## bare Ru(0001) versus methylated amorphous SiO2 (a model of SiOCH), with 2.8 Si-CH3 and 1.4 OH per nm², initial uptake of tricarbonyl(2,3-dimethylbutadiene)ruthenium with no inhibitor, precursor pressure at the surface 10 Pa
transition-state theory on r2SCAN+rVV10 (no better than guessing on published processes) results
remark: this method missed its lab check on sticking probabilities; first steps on ideal surfaces, not a film's selectivity; one patch of a glass that a learned potential made; the slab may have a lower form; this approach missed its lab check on selectivity; uptake on Ru(0001) may be too high; uptake on SiOCH may be too low
log10 uptake rate on Ru(0001) minus log10 uptake rate on SiOCH at 150 °C: 13.3